First-principles data

Formula, Symmetry, Case, Theory, Result
zinc blende gallium antimonide, -, "+2.25% shear, axes [110] and [001]", vdW-DF2, E_strained − E_unstrained 1.212 meV per atom; τ_shear 0.586 GPa
cubic Na3Sb, Fm-3m, +0.5% uniaxial strain along [001], vdW-DF-cx, E_strained − E_unstrained 0.029 meV per atom; uniaxial normal stress (compression negative) 0.068 GPa
MgHgZn2Se4, P-4m2, -1.5% biaxial strain in the (001) plane, WC, E_strained − E_unstrained 1.703 meV per atom; average in-plane stress (tensile positive) -0.754 GPa
orthorhombic BeZnSeTe, Pmm2, uniaxially strained by +1.5% along [001], rMS-RPBEl, E_strained − E_unstrained 1.147 meV per atom; uniaxial normal stress (compression negative) 1.004 GPa
monoclinic PtSeSO8, Cm, (010) plane strained biaxially by -1.6%, rev-vdW-DF2, E_strained − E_unstrained 1.336 meV per atom; average in-plane stress (tensile positive) -0.906 GPa
rhombohedral CsRb2BiF6, R3, (0001) plane strained biaxially by +1%, r2SCAN+SOC, E_strained − E_unstrained 0.701 meV per atom; average in-plane stress (tensile positive) 0.498 GPa
GeSi4C4Sn, I-4, "+1.5% uniaxial strain along [001], other dimensions held", vdW-DF2, E_strained − E_unstrained 2.344 meV per atom; uniaxial normal stress (compression negative) 3.642 GPa
FrK2F3, P-3m1, "+2.4% uniaxial strain along [0001], other dimensions held", DFT-PBEsol, E_strained − E_unstrained 1.648 meV per atom; uniaxial normal stress (compression negative) 1.023 GPa
rock salt calcium oxide, Fm-3m, uniaxially strained by +3% along [110], DFT-PBEsol, E_strained − E_unstrained 6.924 meV per atom; uniaxial normal stress (compression negative) 5.432 GPa
trigonal ZrSiC2, P3m1, (0001) plane strained biaxially by +2.4%, AM05, E_strained − E_unstrained 8.932 meV per atom; average in-plane stress (tensile positive) 4.571 GPa
full-Heusler NbFe2Al, Fm-3m, (110) plane strained biaxially by +2%, OFR2, E_strained − E_unstrained 13.23 meV per atom; average in-plane stress (tensile positive) 8.580 GPa
orthorhombic tridymite (silica), C222_1, (001) plane strained biaxially by +1%, r2SCAN+rVV10, E_strained − E_unstrained 0.618 meV per atom; average in-plane stress (tensile positive) 0.686 GPa
scheelite-type yttrium orthovanadate, I4_1/a, uniaxially strained by -1% along [001], DFT (LDA), E_strained − E_unstrained 0.648 meV per atom; uniaxial normal stress (compression negative) -1.857 GPa
trigonal InGa5Bi6, P3m1, (0001) plane strained biaxially by -1%, PET-OMAD-S (machine-learned potential), E_strained − E_unstrained 1.456 meV per atom; average in-plane stress (tensile positive) -0.725 GPa
trigonal ordered AlP0.5Sb0.5, P3m1, "[11-20] axis strained by +3%, remaining dimensions unchanged", PET-OMat-S (machine-learned potential), E_strained − E_unstrained 7.121 meV per atom; uniaxial normal stress (compression negative) 2.939 GPa
tetragonal TiSi4C5, I-4, "+3.6% (001) biaxial strain, out-of-plane dimension fixed", revTPSS, E_strained − E_unstrained 36.97 meV per atom; average in-plane stress (tensile positive) 14.51 GPa
Cd2Hg2SeS2Te, Pm, -2% uniaxial strain along [010], DFT-PBEsol, E_strained − E_unstrained 1.568 meV per atom; uniaxial normal stress (compression negative) -0.893 GPa
sphalerite zinc telluride, -, uniaxially strained by +1.5% along [111], PET-OMat-S (machine-learned potential), E_strained − E_unstrained 1.362 meV per atom; uniaxial normal stress (compression negative) 0.971 GPa
monoclinic SrCu2Sn2, C2/m, "[001] axis strained by +2%, remaining dimensions unchanged", PET-MAD-S 1.6 (machine-learned potential), E_strained − E_unstrained 3.270 meV per atom; uniaxial normal stress (compression negative) 2.275 GPa
rhombohedral Ge4C, R3m, (0001) plane strained biaxially by +2%, HSE12, E_strained − E_unstrained 9.366 meV per atom; average in-plane stress (tensile positive) 3.964 GPa
K2Cd2OSe2, C2/m, +3% biaxial strain in the (010) plane, r2SCAN+rVV10, E_strained − E_unstrained 7.682 meV per atom; average in-plane stress (tensile positive) 1.612 GPa
stannite Cu2CdSiTe4, I-42m, (110) plane strained biaxially by +1%, r2SCAN+D3(BJ)-ATM, E_strained − E_unstrained 1.734 meV per atom; average in-plane stress (tensile positive) 0.999 GPa
AgIn2PSe2, I-4m2, +0.5% biaxial strain in the (001) plane, DFT (r2SCAN), E_strained − E_unstrained 0.249 meV per atom; average in-plane stress (tensile positive) 0.290 GPa
chalcopyrite copper gallium telluride, -, uniaxially strained by +3% along [110], DFT (r2SCAN), E_strained − E_unstrained 5.466 meV per atom; uniaxial normal stress (compression negative) 2.106 GPa